{"formula": "bare Cu(111) versus amorphous Al2O3 with 7.2 OH per nm²", "case": "initial uptake of dimethylbis(methylcyclopentadienyl)hafnium with no inhibitor, precursor at 10 Pa", "xc": "transition-state theory on r2SCAN+rVV10 (no better than guessing on published processes)", "remark": "this method missed its lab check on sticking probabilities; first steps on ideal surfaces, not a film's selectivity; one patch of a glass that a learned potential made; the limits are for a further step that takes 1 s or no time; the slab has a lower form; this approach missed its lab check on selectivity; uptake on Cu(111) may be too high", "log10 uptake-rate ratio, Cu(111) over Al₂O₃, at 150 °C (lower bound)": -4.6, "log10 uptake-rate ratio, Cu(111) over Al₂O₃, at 250 °C (lower bound)": -4.3, "log10 uptake-rate ratio, Cu(111) over Al₂O₃, at 350 °C (lower bound)": -3.5, "upper limit of the log10 uptake-rate ratio Cu(111)/Al₂O₃ at 150 °C": 0.0, "upper limit of the log10 uptake-rate ratio Cu(111)/Al₂O₃ at 250 °C": -1.9, "upper limit of the log10 uptake-rate ratio Cu(111)/Al₂O₃ at 350 °C": -1.7}